Simulation summary

[r2SCAN+rVV10 with HSE06 band edges] ML molybdenum disulfide on an indium(101) electrode (remark: this method failed a lab check: a barrier's change between two contacts, against spectra): n-type barrier height = 0.260 eV, p-type barrier height = 1.82 eV
[r2SCAN+rVV10 with HSE06 band edges] Pt6Si5(001) [P21/m]/titanium dioxide (100) [P42/mnm] interface (remark: this method failed a lab check: a barrier's change between two metals on one substrate): n-type barrier height = 0.469 eV, p-type barrier height = 2.91 eV
[r2SCAN+rVV10 with HSE06 band edges] titanium(0001) [P63/mmc]/zinc telluride (110) [F-43m] interface (remark: this method failed a lab check: a barrier's change between two metals on one substrate): n-type barrier height = 0.653 eV, p-type barrier height = 1.38 eV
[r2SCAN+rVV10 with HSE06 band edges] indium(001) [I4/mmm]/magnesium sulfide (100) [Fm-3m] interface (remark: this method failed a lab check: a barrier's change between two metals on one substrate): n-type barrier height = 1.54 eV, p-type barrier height = 2.29 eV
[r2SCAN+rVV10 with HSE06 band edges] zirconium diboride (10-11) [P6/mmm]/tin dioxide (110) [P42/mnm] interface (remark: this method failed a lab check: a barrier's change between two metals on one substrate): n-type barrier height = -0.346 eV, p-type barrier height = 3.20 eV
[r2SCAN with HSE06 band edges] tungsten disilicide on Cd2SeTe(110) (remark: this method failed a lab check: a barrier's change between two contacts on one III–V crystal; this method failed a lab check: a barrier's change between two nitrides or other such compounds on Si or Ge): n-type barrier height = 0.00148 eV, p-type barrier height = 1.10 eV
[r2SCAN+rVV10 with HSE06 band edges] Pt2B(0001) [P63/mmc]/lithium antimonide (111) [Fm-3m] interface (remark: this method failed a lab check: a barrier's change between two metals on one substrate): n-type barrier height = 0.589 eV, p-type barrier height = 0.440 eV
[r2SCAN+rVV10 with HSE06 band edges] P6322 Ni3N(11-21) on Pnma BaBr2(001) (remark: this method failed a lab check: a barrier's change between two metals on one substrate): n-type barrier height = 1.74 eV, p-type barrier height = 3.45 eV
[r2SCAN+rVV10 with HSE06 band edges] cerium(001)/YLF(101): n-type barrier height = 2.62 eV
[r2SCAN+rVV10 with HSE06 band edges] aluminum(100) [Fm-3m]/magnesium oxide (100) [Fm-3m] interface, coincidence cell 2 (remark: this method failed a lab check: a barrier's change between two metals on one substrate): n-type barrier height = 2.89 eV, p-type barrier height = 3.80 eV
[r2SCAN+rVV10 with HSE06 band edges] La2BiO2(101) [I4/mmm]/cesium oxide (0001) [R-3m] interface (remark: this method failed a lab check: a barrier's change between two metals on one substrate): n-type barrier height = 0.615 eV, p-type barrier height = 1.65 eV
[r2SCAN+rVV10 with HSE06 band edges] ML germanium monosulfide on a platinum(111) electrode (remark: the sheet didn't stay whole; this method failed a lab check: a barrier's change between two contacts, against spectra): n-type barrier height = 1.19 eV, p-type barrier height = 1.21 eV